Relaxed structures from a DFT study of interstitial H in amorphous Ga-Sn-Zn oxide (Ga:Sn:Zn = 1:2:4)

They can include metastable forms and reference structures, such as a clean host or a free molecule. Learned potentials proposed many of the starting structures, and made any amorphous part.

A periodic cell (Ga10HO95Sn20Zn40, charge +1), relaxed in r2SCAN:
166
Lattice="12.7073 0 0 0 12.7073 0 0 0 12.7073" pbc="T T T"
O 9.439 3.523 0.104
O 4.659 9.374 0.134
O 2.891 12.265 0.228
O 7.499 1.414 0.301
O 10.732 6.03 0.402
Sn 1.198 3.283 0.491
O 9.534 11.491 0.481
O 5.941 4.072 0.617
Zn 4.451 2.77 0.736
Sn 8.818 6.46 0.698
Ga 3.111 8.645 0.664
O 9.947 8.859 0.667
Zn 0.418 8.091 0.869
Sn 8.196 9.929 0.861
O 7.328 7.893 0.954
O 6.58 11.036 1.185
Zn 10.622 2.309 1.271
Sn 7.801 3.144 1.316
O 1.643 9.66 1.344
O 0.993 5.08 1.431
Ga 11.14 11.676 1.454
O 4.927 0.963 1.605
O 12.459 2.547 1.735
O 2.498 2.295 1.849
O 3.449 7.183 1.791
O 8.186 5.011 1.931
Zn 11.887 5.588 1.951
Sn 3.063 0.28 2.124
O 12.199 7.52 2.38
Zn 5.192 10.601 2.441
O 10.919 0.453 2.478
Zn 5.595 4.635 2.543
O 11.847 10.383 2.557
O 9.344 2.652 2.716
Zn 2.156 5.934 2.736
Sn 10.578 8.705 2.718
O 1.059 12.55 2.689
O 9.283 7.099 2.751
O 6.511 2.915 2.9
O 8.729 9.8 2.863
Ga 1.171 10.642 2.897
O 3.312 11.13 2.915
Zn 7.48 7.837 2.986
Ga 12.595 1.264 3.109
O 3.685 4.619 3.224
Zn 4.69 7.355 3.197
O 7.862 0.25 3.292
Sn 5.941 1.058 3.408
O 5.925 8.995 3.429
Zn 9.387 5.146 3.544
O 6.261 6.209 3.462
Sn 2.78 2.999 3.823
O 11.357 5.099 3.821
O 3.704 1.218 3.911
Sn 9.509 1.062 3.99
Zn 7.777 11.136 3.965
O 5.677 11.841 3.989
O 0.898 2.456 4.288
O 1.43 6.545 4.385
O 1.263 9.839 4.52
O 11.375 1.504 4.737
Zn 12.252 6.916 4.655
O 11.009 8.489 4.674
Zn 11.831 3.513 4.797
Zn 2.263 8.165 4.888
Zn 4.001 11.735 4.946
O 4.181 7.713 5.05
O 8.433 4.905 5.206
Ga 6.82 5.711 5.179
O 5.82 1.78 5.318
O 9.723 11.805 5.3
Sn 5.846 9.056 5.449
Zn 10.9 10.122 5.564
O 8.781 1.855 5.681
O 7.532 10.174 5.65
O 2.315 12.312 5.665
Zn 1.665 1.373 5.938
O 2.821 3.054 5.956
O 6.907 7.427 5.976
O 5.439 4.925 6.071
O 4.535 10.274 6.238
Zn 4.737 3.158 6.26
Zn 11.328 0.304 6.38
Zn 4.135 6.295 6.364
Sn 1.443 10.678 6.389
Zn 9.118 3.711 6.541
O 11.099 3.877 6.64
O 12.215 11.187 6.658
Sn 7.104 1.598 6.797
O 12.409 6.875 6.83
O 2.155 8.832 6.773
Sn 8.584 11.188 7.056
O 0.264 1.289 7.277
O 10.12 9.789 7.524
O 7.05 12.486 7.472
Zn 2.122 3.981 7.63
Ga 11.545 5.425 7.596
O 2.776 5.765 7.636
Zn 1.423 7.229 7.615
Zn 3.88 9.155 7.817
O 5.609 2.498 7.9
Zn 6.746 6.995 7.855
O 10.06 12.485 7.933
O 4.847 7.404 8.027
Zn 11.103 8.077 8.044
O 8.239 2.715 8.064
Zn 11.957 2.685 8.1
O 10.09 6.431 8.09
O 1.813 11.226 8.234
O 0.24 4.404 8.49
O 7.512 5.272 8.507
H 3.359 2.105 8.66
O 7.652 10.41 8.679
Zn 1.213 0.371 8.758
Sn 11.386 11.004 8.775
Ga 6.559 3.748 8.914
O 2.648 2.682 8.976
O 12.404 9.233 8.999
Zn 9.277 1.258 9.06
Zn 6.079 11.48 9.071
O 4.52 10.332 9.209
O 2.476 7.907 9.284
O 7.544 7.738 9.395
O 10.82 2.315 9.545
Sn 3.854 6.383 9.479
O 4.963 4.674 9.655
Ga 2.938 11.042 9.691
Sn 8.84 6.178 9.773
O 12.403 12.385 9.761
O 2.776 0.143 9.949
O 12.68 6.717 10.142
Sn 8.546 9.329 10.059
Ga 0.603 5.017 10.237
O 10.097 10.621 10.342
O 10.379 5.044 10.35
O 2.415 5.238 10.427
O 8.204 0.607 10.485
O 9.836 7.835 10.535
Sn 0.986 8.473 10.503
Zn 3.574 3.537 10.572
O 6.872 3.214 10.665
O 5.652 12.283 10.845
O 1.962 10.172 10.997
Sn 10.643 3.32 11.248
Sn 6.482 1.354 11.262
O 4.756 6.648 11.419
Zn 12.39 0.524 11.489
Zn 11.26 6.912 11.492
Ga 2.949 0.832 11.594
O 4.447 1.959 11.561
O 12.607 3.961 11.611
Zn 6.12 4.974 11.552
O 7.858 5.984 11.647
O 7.367 9.656 11.653
O 1.307 1.647 11.946
O 12.294 8.686 11.943
Zn 10.957 10.056 11.981
Zn 9.118 0.377 12.166
O 10.822 1.437 12.157
Zn 5.983 8.013 12.158
Zn 5.612 10.957 12.189
O 1.978 7.593 12.287
Zn 3.031 5.926 12.412
O 3.051 3.996 12.59
Zn 1.378 11.054 12.607
O 12.24 11.599 12.668

A periodic cell (Ga10HO95Sn20Zn40, charge +1), relaxed in HSE06:
166
Lattice="12.7073 0 0 0 12.7073 0 0 0 12.7073" pbc="T T T"
O 9.428 3.514 0.093
O 4.654 9.352 0.086
O 2.873 12.284 0.245
O 7.483 1.429 0.293
O 10.71 6.046 0.407
Sn 1.198 3.275 0.493
O 9.524 11.511 0.49
O 5.945 4.063 0.625
Zn 4.451 2.762 0.732
Sn 8.803 6.43 0.695
Ga 3.122 8.636 0.666
O 9.972 8.905 0.672
O 7.358 7.891 0.936
Zn 0.427 8.121 0.87
Sn 8.215 9.934 0.856
O 6.587 11.006 1.179
Zn 10.626 2.304 1.259
Sn 7.799 3.141 1.314
O 0.993 5.057 1.44
O 1.664 9.668 1.354
Ga 11.133 11.672 1.453
O 4.925 0.957 1.63
O 12.463 2.532 1.726
O 2.495 2.284 1.849
O 3.453 7.198 1.812
O 8.191 4.998 1.932
Zn 11.892 5.599 1.943
Sn 3.068 0.279 2.136
O 12.193 7.527 2.362
O 10.923 0.443 2.484
O 11.852 10.382 2.547
Zn 5.225 10.629 2.475
Zn 5.602 4.622 2.561
O 9.336 2.629 2.688
Zn 2.165 5.928 2.735
O 9.285 7.104 2.727
Sn 10.581 8.705 2.7
O 1.069 12.549 2.704
O 6.518 2.896 2.889
O 8.739 9.793 2.853
Ga 1.164 10.646 2.9
O 3.331 11.142 2.918
Zn 7.484 7.847 2.964
Ga 12.595 1.256 3.102
O 3.676 4.589 3.222
Zn 4.701 7.361 3.214
O 7.871 0.245 3.311
Sn 5.951 1.052 3.411
O 5.938 8.998 3.443
O 6.268 6.209 3.462
Zn 9.386 5.192 3.558
Sn 2.77 2.982 3.816
O 11.354 5.1 3.814
O 3.695 1.221 3.913
Sn 9.508 1.08 3.975
Zn 7.844 11.132 3.998
O 5.688 11.856 4.011
O 0.895 2.452 4.28
O 1.431 6.573 4.373
O 1.276 9.862 4.526
Zn 12.252 6.921 4.644
O 11.007 8.495 4.649
O 11.365 1.498 4.726
Zn 11.837 3.515 4.792
Zn 2.273 8.183 4.89
Zn 4.004 11.73 4.956
O 4.19 7.724 5.061
O 8.431 4.923 5.21
Ga 6.819 5.725 5.183
O 5.835 1.782 5.306
O 9.704 11.786 5.313
Sn 5.861 9.057 5.449
Zn 10.884 10.108 5.573
O 8.772 1.857 5.661
O 7.537 10.168 5.673
O 2.322 12.307 5.692
Zn 1.667 1.372 5.939
O 2.819 3.056 5.94
O 6.891 7.43 5.993
O 5.44 4.929 6.059
Zn 4.742 3.157 6.239
O 4.557 10.26 6.238
Zn 11.324 0.29 6.375
Zn 4.147 6.302 6.375
Sn 1.437 10.683 6.394
Zn 9.124 3.706 6.524
O 11.105 3.883 6.635
O 12.214 11.173 6.662
Sn 7.107 1.595 6.784
O 12.404 6.876 6.837
O 2.151 8.848 6.777
Sn 8.588 11.187 7.069
O 0.257 1.29 7.274
O 10.12 9.788 7.531
O 7.071 12.494 7.465
Zn 2.126 3.986 7.627
Ga 11.547 5.425 7.592
O 2.775 5.77 7.635
Zn 1.424 7.238 7.615
Zn 3.886 9.156 7.814
O 5.617 2.498 7.876
Zn 6.735 6.993 7.876
O 10.06 12.473 7.934
O 8.229 2.714 8.039
Zn 11.956 2.69 8.104
O 10.095 6.417 8.11
O 4.838 7.399 8.05
Zn 11.102 8.069 8.064
O 1.804 11.222 8.234
O 0.234 4.41 8.494
O 7.502 5.274 8.543
H 3.367 2.111 8.643
O 7.666 10.426 8.695
Zn 1.196 0.356 8.759
Sn 11.382 10.995 8.772
Ga 6.546 3.745 8.903
O 2.653 2.676 8.961
O 12.401 9.235 9.013
Zn 9.272 1.264 9.056
Zn 6.076 11.482 9.071
O 4.504 10.351 9.199
O 2.466 7.891 9.297
O 7.564 7.748 9.392
O 10.799 2.346 9.543
Sn 3.84 6.37 9.477
O 4.941 4.668 9.633
Ga 2.923 11.041 9.692
Sn 8.838 6.183 9.78
O 12.378 12.382 9.754
O 2.753 0.134 9.967
Sn 8.55 9.333 10.062
Ga 0.594 5.016 10.241
O 12.684 6.717 10.16
O 10.103 10.607 10.332
O 10.357 5.053 10.38
O 2.405 5.232 10.421
O 8.197 0.631 10.488
O 9.827 7.839 10.532
Sn 0.986 8.467 10.507
Zn 3.568 3.527 10.564
O 6.833 3.201 10.65
O 5.667 12.286 10.851
O 1.951 10.165 10.992
Sn 10.641 3.329 11.25
Sn 6.477 1.352 11.263
O 4.753 6.625 11.405
Zn 12.381 0.522 11.49
Zn 6.119 4.96 11.549
Zn 11.249 6.925 11.495
Ga 2.937 0.833 11.603
O 4.442 1.944 11.567
O 12.599 3.958 11.612
O 7.852 5.985 11.646
O 7.393 9.659 11.655
O 1.301 1.657 11.944
O 12.304 8.687 11.937
Zn 10.973 10.065 11.972
O 10.817 1.45 12.145
Zn 9.109 0.391 12.165
Zn 5.985 8.001 12.153
Zn 5.63 10.939 12.183
O 1.984 7.595 12.293
Zn 3.023 5.917 12.386
O 3.036 3.985 12.583
Zn 1.385 11.047 12.611
O 12.24 11.601 12.673

A periodic cell (Ga10HO95Sn20Zn40, charge -1), relaxed in r2SCAN:
166
Lattice="12.7073 0 0 0 12.7073 0 0 0 12.7073" pbc="T T T"
O 9.429 3.515 0.093
O 4.656 9.38 0.212
O 2.908 12.262 0.216
O 7.526 1.372 0.268
Sn 1.171 3.271 0.438
O 10.741 6.039 0.387
O 9.55 11.553 0.456
Zn 4.378 2.76 0.658
O 5.997 3.839 0.685
Sn 8.818 6.406 0.681
Ga 3.06 8.677 0.69
O 10.035 8.95 0.654
Zn 0.434 8.096 0.803
Sn 8.256 9.975 0.834
O 7.438 7.944 0.958
Zn 10.623 2.282 1.224
O 1.583 9.741 1.242
O 6.601 11.02 1.18
Sn 7.819 3.064 1.363
O 1.016 5.083 1.399
Ga 11.168 11.703 1.389
O 4.938 0.974 1.59
O 12.444 2.579 1.706
O 2.5 2.317 1.814
O 8.192 4.975 1.923
Zn 11.914 5.599 1.922
Sn 3.072 0.299 2.097
O 3.2 7.525 2.123
O 12.244 7.538 2.339
O 10.939 0.459 2.44
Zn 5.168 10.583 2.378
Zn 5.611 4.614 2.491
O 11.854 10.429 2.522
O 1.061 12.594 2.635
O 9.371 2.616 2.699
Zn 2.116 5.973 2.735
O 9.329 7.099 2.709
Sn 10.62 8.729 2.666
O 8.755 9.81 2.849
Ga 1.16 10.684 2.821
O 3.3 11.137 2.868
O 6.574 2.919 3.013
Zn 7.56 7.896 3
Ga 12.597 1.296 3.08
Zn 4.748 7.355 3.136
O 3.683 4.658 3.15
O 7.853 0.246 3.258
Sn 5.93 1.071 3.412
O 6.286 6.217 3.387
O 5.979 9.016 3.406
Zn 9.399 5.162 3.524
Sn 2.783 3.039 3.78
O 11.364 5.117 3.782
O 3.71 1.257 3.873
Zn 7.708 11.125 3.914
O 5.662 11.839 3.928
Sn 9.514 1.017 3.974
O 0.897 2.504 4.237
O 1.42 6.541 4.435
O 1.234 9.882 4.438
Zn 12.24 6.931 4.641
O 11.011 8.524 4.624
O 11.373 1.532 4.685
Zn 2.277 8.23 4.722
Zn 11.845 3.536 4.778
Zn 3.995 11.739 4.893
O 4.18 7.738 4.971
Ga 6.806 5.71 5.124
O 8.432 4.926 5.173
O 9.714 11.845 5.243
O 5.783 1.707 5.353
Sn 5.834 9.037 5.426
Zn 10.889 10.17 5.496
O 2.292 12.351 5.533
O 8.763 1.867 5.63
O 7.516 10.194 5.632
Zn 1.686 1.408 5.917
O 2.822 3.081 5.9
O 5.399 4.9 5.945
O 6.947 7.427 5.907
Zn 4.062 6.253 6.198
O 4.534 10.301 6.162
Zn 4.716 3.126 6.258
Sn 1.435 10.736 6.314
Zn 11.362 0.372 6.358
Zn 9.124 3.708 6.483
O 11.079 3.93 6.586
O 2.127 8.88 6.641
O 12.204 11.224 6.58
Sn 7.117 1.644 6.801
O 12.307 6.929 6.761
Sn 8.58 11.226 7.021
O 0.226 1.351 7.171
Zn 1.368 7.24 7.422
O 7.054 12.521 7.449
O 2.721 5.731 7.514
O 10.122 9.852 7.452
Ga 11.46 5.48 7.572
Zn 2.137 3.92 7.686
O 4.786 7.425 7.739
Zn 3.827 9.177 7.708
Zn 6.691 7.05 7.818
O 5.636 2.554 7.885
O 10.069 12.529 7.881
O 8.282 2.761 8.025
Zn 11.062 8.146 7.961
Zn 12.022 2.752 8.085
O 10.032 6.507 8.091
O 1.81 11.38 8.124
O 0.131 4.526 8.453
O 7.429 5.326 8.515
O 7.661 10.459 8.656
Sn 11.447 11.087 8.706
Zn 1.375 0.73 8.792
Ga 6.432 3.845 8.944
O 12.373 9.276 8.941
Zn 9.303 1.319 8.999
O 2.175 2.624 9.032
Zn 6.048 11.487 9.026
O 2.307 7.924 9.061
O 4.48 10.343 9.103
Sn 3.776 6.445 9.28
O 7.563 7.807 9.313
O 10.853 2.352 9.51
O 4.82 4.686 9.594
Ga 2.887 11.054 9.578
O 12.491 12.489 9.643
Sn 8.782 6.221 9.77
O 2.836 0.107 9.976
Sn 8.558 9.384 10.039
O 12.63 6.724 10.149
Ga 0.586 5.025 10.19
Zn 3.401 3.44 10.346
O 10.31 5.061 10.323
O 10.149 10.661 10.269
O 8.214 0.699 10.427
O 2.382 5.327 10.365
Sn 0.962 8.464 10.418
H 4.583 7.398 10.477
O 9.768 7.858 10.605
O 6.817 3.266 10.665
O 5.708 12.264 10.821
O 1.948 10.158 10.9
Sn 6.474 1.371 11.24
Sn 10.618 3.342 11.215
Zn 12.382 0.546 11.389
O 4.458 1.95 11.501
Zn 11.237 6.939 11.478
Ga 2.963 0.832 11.587
O 12.581 3.972 11.577
O 7.851 5.961 11.649
O 7.478 9.822 11.642
Zn 6.124 4.896 11.717
O 12.311 8.702 11.888
Zn 10.99 10.086 11.912
O 1.286 1.59 11.96
Zn 9.118 0.392 12.097
O 10.825 1.449 12.104
Zn 5.713 10.897 12.135
Zn 3.027 5.854 12.289
O 2.02 7.59 12.263
O 2.965 3.894 12.432
O 4.909 6.2 12.508
Zn 1.39 11.093 12.493
Zn 5.814 7.822 12.601
O 12.242 11.622 12.587

A periodic cell (Ga10HO95Sn20Zn40, charge -1), relaxed in HSE06:
166
Lattice="12.7073 0 0 0 12.7073 0 0 0 12.7073" pbc="T T T"
O 9.419 3.502 0.088
O 4.66 9.358 0.134
O 2.893 12.279 0.239
O 7.502 1.403 0.265
Sn 1.176 3.272 0.446
O 10.731 6.052 0.393
O 9.546 11.557 0.449
O 10.039 8.967 0.648
Zn 4.378 2.767 0.662
O 5.999 3.847 0.741
Sn 8.824 6.4 0.706
Ga 3.087 8.66 0.664
Zn 0.454 8.126 0.802
Sn 8.267 9.975 0.831
O 7.456 7.94 0.956
Zn 10.637 2.28 1.22
O 6.607 10.995 1.169
O 1.627 9.736 1.257
Sn 7.827 3.065 1.381
O 1.018 5.055 1.429
Ga 11.165 11.7 1.379
O 4.948 0.969 1.622
O 12.459 2.558 1.701
O 2.516 2.312 1.814
O 8.218 4.968 1.935
Zn 11.925 5.61 1.921
Sn 3.088 0.301 2.112
O 3.261 7.472 2.057
O 12.237 7.548 2.314
O 10.949 0.44 2.444
Zn 5.206 10.617 2.414
O 11.869 10.421 2.492
Zn 5.626 4.586 2.572
Sn 10.629 8.734 2.646
O 9.375 2.585 2.677
Zn 2.14 5.973 2.735
O 9.338 7.112 2.704
O 1.082 12.593 2.651
O 8.773 9.811 2.834
Ga 1.166 10.689 2.82
O 3.33 11.152 2.876
O 6.603 2.896 3.028
Zn 7.566 7.905 2.99
Ga 12.603 1.284 3.077
Zn 4.764 7.372 3.147
O 3.681 4.628 3.176
O 7.869 0.234 3.261
Sn 5.952 1.059 3.421
O 6.301 6.221 3.411
O 5.995 9.022 3.422
Zn 9.405 5.208 3.552
Sn 2.782 3.016 3.784
O 11.367 5.121 3.782
O 3.715 1.257 3.879
Zn 7.763 11.121 3.945
Sn 9.524 1.013 3.959
O 5.687 11.847 3.956
O 0.903 2.499 4.231
O 1.419 6.587 4.41
O 1.248 9.917 4.444
Zn 12.235 6.936 4.635
O 11.016 8.538 4.595
O 11.375 1.52 4.668
Zn 2.283 8.259 4.739
Zn 11.858 3.533 4.771
Zn 4.007 11.739 4.91
O 4.184 7.753 4.969
O 8.436 4.946 5.189
Ga 6.813 5.728 5.153
O 5.813 1.698 5.349
O 9.701 11.834 5.251
Sn 5.848 9.035 5.431
Zn 10.878 10.159 5.508
O 8.766 1.862 5.597
O 7.527 10.181 5.65
O 2.307 12.354 5.563
Zn 1.685 1.412 5.928
O 2.835 3.072 5.892
O 5.399 4.899 5.933
O 6.929 7.433 5.947
Zn 4.736 3.111 6.249
Zn 4.06 6.25 6.187
O 4.56 10.289 6.166
Sn 1.427 10.757 6.322
Zn 11.356 0.362 6.355
Zn 9.146 3.692 6.459
O 11.097 3.929 6.576
O 2.116 8.912 6.646
O 12.202 11.212 6.59
Sn 7.145 1.635 6.791
O 12.276 6.935 6.761
Sn 8.585 11.216 7.033
O 0.208 1.348 7.162
Zn 1.337 7.268 7.408
O 7.08 12.519 7.44
O 2.671 5.75 7.471
O 10.117 9.848 7.456
Ga 11.45 5.476 7.562
Zn 2.142 3.927 7.683
O 4.754 7.42 7.735
Zn 3.831 9.182 7.707
O 5.67 2.527 7.864
Zn 6.651 7.052 7.864
O 10.066 12.511 7.885
O 8.315 2.744 7.988
Zn 11.036 8.132 8.003
Zn 12.04 2.757 8.104
O 10.013 6.48 8.093
O 1.808 11.387 8.129
O 0.104 4.543 8.47
O 7.386 5.326 8.57
O 7.663 10.455 8.662
Sn 11.435 11.078 8.706
Zn 1.361 0.709 8.795
Ga 6.346 3.863 8.936
Zn 9.315 1.328 8.997
O 2.132 2.608 9.009
O 12.358 9.279 8.955
Zn 6.044 11.492 9.02
O 2.268 7.915 9.058
O 4.467 10.361 9.098
Sn 3.714 6.42 9.236
O 7.553 7.801 9.345
O 4.679 4.626 9.401
O 10.862 2.358 9.528
Ga 2.875 11.056 9.585
O 12.467 12.475 9.642
Sn 8.778 6.215 9.772
O 2.817 0.098 10.005
Sn 8.552 9.38 10.038
Ga 0.546 5.037 10.205
O 12.611 6.737 10.178
Zn 3.349 3.428 10.334
O 10.28 5.049 10.336
O 10.136 10.652 10.256
O 8.206 0.767 10.439
O 2.343 5.319 10.356
H 4.536 7.33 10.432
Sn 0.951 8.464 10.422
O 9.784 7.867 10.542
O 6.72 3.292 10.659
O 5.738 12.278 10.82
O 1.939 10.15 10.897
Sn 6.46 1.39 11.243
Sn 10.616 3.345 11.223
Zn 12.374 0.552 11.389
O 4.447 1.937 11.522
Zn 11.216 6.979 11.496
Ga 2.948 0.833 11.607
O 12.565 3.974 11.595
O 7.493 9.804 11.647
O 7.887 5.978 11.67
Zn 6.195 4.889 11.788
O 12.316 8.721 11.891
Zn 10.995 10.106 11.898
O 1.281 1.608 11.96
Zn 9.099 0.415 12.108
O 10.817 1.454 12.105
Zn 5.722 10.891 12.124
Zn 3.058 5.861 12.244
O 2.021 7.593 12.25
O 2.954 3.899 12.427
O 4.943 6.211 12.408
Zn 5.855 7.831 12.546
Zn 1.399 11.079 12.502
O 12.249 11.627 12.588

A periodic cell (Ga10HO95Sn20Zn40, charge +1), relaxed in r2SCAN:
166
Lattice="12.7073 0 0 0 12.7073 0 0 0 12.7073" pbc="T T T"
O 9.446 3.509 0.081
O 7.483 1.442 0.284
O 2.822 12.305 0.25
O 10.733 6.032 0.401
Sn 1.214 3.375 0.549
O 9.515 11.497 0.465
O 5.96 4.083 0.626
Ga 3.152 8.641 0.627
Zn 4.439 2.817 0.702
Sn 8.831 6.505 0.696
O 9.94 8.854 0.655
Zn 0.465 8.057 0.863
Sn 8.187 9.935 0.855
O 7.321 7.915 0.95
Zn 10.623 2.306 1.248
O 6.546 11.016 1.153
Sn 7.81 3.167 1.314
O 1.673 9.662 1.301
Ga 11.132 11.669 1.419
O 0.944 5.129 1.492
O 4.906 1.004 1.577
O 12.471 2.51 1.662
O 3.461 7.233 1.813
O 2.454 2.288 1.857
O 8.213 5.033 1.912
Zn 11.841 5.625 1.977
Sn 3.058 0.3 2.145
O 10.919 0.456 2.428
O 12.208 7.547 2.375
O 11.86 10.392 2.522
Zn 5.213 10.632 2.464
Zn 5.584 4.64 2.55
O 9.348 2.655 2.69
Zn 2.171 5.98 2.732
O 9.287 7.126 2.747
Sn 10.588 8.728 2.708
O 1.06 12.546 2.677
O 8.74 9.826 2.848
O 6.528 2.934 2.899
Ga 1.201 10.637 2.869
O 3.327 11.136 2.889
Zn 7.479 7.844 2.986
Ga 12.6 1.264 3.082
O 3.678 4.635 3.218
Zn 4.703 7.374 3.205
O 7.861 0.251 3.261
Sn 5.942 1.083 3.39
O 5.936 9.012 3.439
Zn 9.38 5.178 3.545
O 6.266 6.214 3.457
Sn 2.777 3.021 3.834
O 11.343 5.118 3.83
O 3.722 1.251 3.9
Sn 9.513 1.06 3.952
Zn 7.804 11.148 3.983
O 5.682 11.87 3.989
O 0.889 2.482 4.255
O 1.439 6.562 4.394
O 1.276 9.84 4.496
O 11.375 1.508 4.677
Zn 12.259 6.936 4.653
O 11.004 8.504 4.661
Zn 11.84 3.52 4.785
Zn 2.278 8.183 4.888
Zn 4.025 11.747 4.962
O 4.188 7.704 5.061
O 8.421 4.907 5.192
Ga 6.802 5.701 5.181
O 5.834 1.79 5.301
O 9.716 11.805 5.277
Sn 5.854 9.048 5.459
Zn 10.896 10.132 5.546
O 2.304 12.32 5.568
O 8.802 1.844 5.654
O 7.538 10.172 5.658
Zn 1.656 1.367 5.918
O 2.812 3.036 5.964
O 5.424 4.884 6.045
O 6.915 7.419 5.972
O 4.534 10.27 6.231
Zn 4.715 3.11 6.307
Zn 4.096 6.231 6.324
Zn 11.335 0.327 6.354
Sn 1.457 10.704 6.363
Zn 9.13 3.702 6.495
O 11.086 3.893 6.603
O 12.218 11.178 6.627
Sn 7.128 1.596 6.767
O 12.378 6.906 6.8
O 2.139 8.848 6.78
Sn 8.596 11.2 7.056
O 0.209 1.3 7.182
O 7.052 12.486 7.441
O 10.128 9.802 7.524
Ga 11.499 5.451 7.555
O 2.724 5.686 7.59
Zn 1.416 7.195 7.565
Zn 2.083 3.868 7.705
Zn 3.876 9.119 7.806
O 5.653 2.448 7.893
Zn 6.741 7.02 7.858
O 10.076 12.494 7.916
O 8.262 2.735 8.033
O 4.828 7.361 7.979
Zn 11.116 8.097 8.019
Zn 11.999 2.708 8.08
O 10.068 6.467 8.088
O 1.852 11.367 8.16
O 0.144 4.475 8.464
O 7.489 5.307 8.535
O 7.669 10.464 8.699
Sn 11.457 11.02 8.716
Zn 1.389 0.634 8.754
Ga 6.559 3.758 8.863
Zn 9.301 1.283 9.022
O 12.438 9.23 8.98
Zn 6.051 11.496 9.045
O 2.073 2.576 9.126
O 4.519 10.313 9.184
O 2.48 7.847 9.251
O 4.853 4.551 9.402
Sn 3.839 6.298 9.399
O 7.567 7.788 9.375
O 10.86 2.313 9.537
Ga 2.914 11.021 9.621
O 12.518 12.425 9.636
Sn 8.837 6.214 9.771
O 2.887 0.091 9.975
Sn 8.597 9.37 10.036
Zn 3.535 3.325 10.19
Ga 0.636 4.973 10.192
O 0.006 6.682 10.159
O 10.175 10.652 10.318
O 10.361 5.065 10.368
O 2.449 5.156 10.413
O 8.222 0.669 10.466
O 9.858 7.861 10.545
Sn 1.007 8.432 10.486
O 6.858 3.282 10.642
O 5.661 12.316 10.849
H 1.342 2.18 10.933
O 1.948 10.157 10.942
Sn 6.499 1.401 11.227
Sn 10.651 3.327 11.229
Zn 12.118 0.343 11.331
O 4.833 6.531 11.315
O 4.472 2.03 11.501
Zn 11.279 6.869 11.473
Ga 3.143 0.745 11.588
O 12.639 3.923 11.595
Zn 6.155 4.956 11.569
O 7.849 6.052 11.649
O 7.41 9.674 11.63
O 1.424 1.718 11.799
O 12.329 8.646 11.942
Zn 10.961 9.972 11.955
O 10.804 1.424 12.133
Zn 6.038 7.954 12.07
Zn 5.65 10.904 12.117
Zn 9.069 0.387 12.183
Zn 3.083 5.901 12.301
O 2.028 7.565 12.26
Zn 1.373 11.034 12.557
O 12.226 11.567 12.624
O 3.041 4.038 12.693
O 4.675 9.304 12.661
